- W3MoS3Se5 (P3m1), neutral S vacancy (site 3 of 3), 36-atom cell, from the pure elements: optB88-vdW (remark: doubtful: it includes the strain energy of another functional's geometry) defect formation enthalpy ΔH_f 3.7 eV
- MgAg2SiTe4 (I-42m, #121): PET-OMAD-S (machine-learned potential) wavenumber of the lowest-lying optical phonon at the Brillouin zone centre (negative if imaginary) 33.78 cm^-1
- CdI3 (C2, #5), neutral missing I atom (site 1 of 4), 32-atom simulation cell, Cd-rich chemical potentials: SevenNet-0+D3(BJ) (machine-learned potential) (remark: doubtful: it relaxed to a cell whose proportions differ from the given one's by over 8%) defect formation enthalpy ΔH_f 0.7 eV
- K2CuP (Cmcm, #63), neutral Cu antisite on the P site, supercell size: 32 atoms: r²SCAN mean outward displacement of first-shell atoms from the defect site 0.077 angstrom, largest displacement of a host atom 0.373 angstrom
- Ti2MoAlC2 (P63mc, #186), In replacing Al, 1-in-8 replacement: HSE12 D(E) averaged from about 0.4 eV below to about 0.4 eV above E_F 0.233 states/eV per atom
- Sr4CuNi3Ge2Si2 (Fmm2, #42): PBEsol (remark: doubtful: the cell and its end members may not have kept one structure) alloy formation enthalpy from the P4mm parent compounds Sr2Ni2GeSi and Sr2Cu2GeSi 7.504 meV atom⁻¹
- LiVF6 (C2/m), neutral He interstitial, 32-atom cell, from the pure elements: HSE06 (remark: doubtful: it includes the strain energy of another functional's geometry) defect formation enthalpy ΔH_f 0.2 eV
- Cu2MoSe4, W replacing Mo in a sheet, 1-in-4 replacement: rSCAN electron affinity χ 4.4 eV
- ScNi, (110) film, about 9 Å thick, with Cu for the outermost Ni: HSE06 D(E) averaged from about 0.2 eV below to about 0.2 eV above E_F 0.722 states/eV per atom
- NaFeP (P4/nmm), (100) surface, 11.3 Å film: HSE06 (remark: doubtful: it includes the strain energy of another functional's geometry) surface formation energy -0.9 J/m²
- fcc platinum(311) slab, film 5.9 angstroms in thickness: r²SCAN D(E) averaged from about 0.2 eV below to about 0.2 eV above E_F 1.070 states/eV per atom
- Mg5ZnGa6 (Immm), (001) surface, 19.0 Å film: r²SCAN surface formation energy 0.7 J/m²
- CaYIr2Ga(010) slab (Imm2, #44), film 8.6 angstroms in thickness: HSE06 theoretical energy gap 0.0 eV
- chalcopyrite ZnSnP2 (I-42d), W substituting for Sn, 1 in 8: r2SCANh theoretical widest DOS gap near the Fermi level E_F 1.044 eV, theoretical energy gap between occupied and unoccupied states 1.044 eV, total spin moment m_s of the cell 2 μB, maximum local spin moment 1.089 μB [experiment: undoped ZnSnP2 (I-42d): band gap = 1.66 eV]
- K2CrOF5 (C2/c), neutral K vacancy, 36-atom cell: r²SCAN mean outward displacement of first-shell atoms from the defect site 0.084 angstrom, largest displacement of a host atom 0.387 angstrom
- CrCo5Al4 (P4/mmm, #123): PBEsol compression modulus 201 GPa